Calculated properties

| formula | space group | method | band gap Eg including spin-orbit coupling (r2SCAN) [eV] |
|---|---|---|---|
| AsAuO4Pb | P2/c | r²SCAN + SOC | 1.26 |
| Rb4Au2IBr | P2/m | r²SCAN + SOC | 3.13 |
| GeNaNbO5 | P2_1/c | r²SCAN + SOC | 3.78 |
| Bi2ClInS4 | C2/m | r²SCAN + SOC | 1.74 |
| F12Sb2Sr | P-1 | r²SCAN + SOC | 5.77 |
| Br7Cd2Cs2K | I4/mmm | r²SCAN + SOC | 2.08 |
| Ba3CaF8 | I4/mmm | r²SCAN + SOC | 7.10 |
| Au2BaF12 | P-43m | r²SCAN + SOC | 1.77 |
| C10H12Se4 | P21/c | r²SCAN + SOC | 3.14 |
| Pt3V2S8 | Pbam | r²SCAN + SOC | 0.29 |
| In3O12Sb5 | I-43m | r²SCAN + SOC | 2.92 |
| C12H12AgK5N2O22S4 | P-1 | r²SCAN + SOC | 2.09 |
| Ag2BS4Sb | Pmn2_1 | r²SCAN + SOC | 1.33 |
| As4BeCdGe2 | I-4 | r²SCAN + SOC | 0.54 |
| PaVO5 | C2/c | r²SCAN + SOC | 3.05 |
| Br6CsMgTl | P312 | r²SCAN + SOC | 2.02 |